Lu4PdPtAl2 (Pmm2) by PET-OMat-S (machine-learned potential) -> lowest optical phonon at the zone centre (negative if imaginary) 40.80 cm⁻¹
ZnCoAl4O8 (F-43m) by PBEsol -> lowest optical phonon at the zone centre (negative if imaginary) 189.4 cm⁻¹
Ti6CoNi (P-6m2) by MACE-MPA-0 (machine-learned potential) -> lowest optical phonon at the zone centre (negative if imaginary) 24.48 cm⁻¹
C10H6S2 (P-1), at a pressure of 3 GPa by rVV10 -> lowest optical phonon at the zone centre (negative if imaginary) 51.77 cm⁻¹
BaCa2ZnSi2O8 (P-3m1) by rigid-ion Morse (force field) -> lowest optical phonon at the zone centre (negative if imaginary) -174.8 cm⁻¹
YZrGe (P4/nmm) by PBEsol -> lowest optical phonon at the zone centre (negative if imaginary) 97.71 cm⁻¹
BaPt4O8 (R-3m) by PBEsol -> lowest optical phonon at the zone centre (negative if imaginary) -103.7 cm⁻¹
HgBr2 (Cmc21), at a pressure of 3 GPa by r²SCAN+D3(BJ) -> lowest optical phonon at the zone centre (negative if imaginary) 26.06 cm⁻¹
BaSr2Zn4 (Immm) by PBEsol -> lowest optical phonon at the zone centre (negative if imaginary) 55.98 cm⁻¹
VNbMoRu3 (P4mm) by MACE-MPA-0 (machine-learned potential) -> lowest optical phonon at the zone centre (negative if imaginary) 61.43 cm⁻¹
Nd2Ru2Al2C (C2/m) by PET-OMat-S (machine-learned potential) -> lowest optical phonon at the zone centre (negative if imaginary) 95.09 cm⁻¹
C3H9IPb (P21/m) by rVV10 -> lowest optical phonon at the zone centre (negative if imaginary) -67.67 cm⁻¹
YbAg2 (Fd-3m) by PET-OMat-S (machine-learned potential) -> lowest optical phonon at the zone centre (negative if imaginary) 23.41 cm⁻¹
K2TlBr3 (Immm) by PET-OMat-S (machine-learned potential) -> lowest optical phonon at the zone centre (negative if imaginary) 34.55 cm⁻¹
XeF2 (I4/mmm), at a pressure of 8 GPa by HSE06+D3 -> lowest optical phonon at the zone centre (negative if imaginary) 193.9 cm⁻¹
ScHfNO2 (I212121) by MACE-MPA-0 (machine-learned potential) -> lowest optical phonon at the zone centre (negative if imaginary) -33.47 cm⁻¹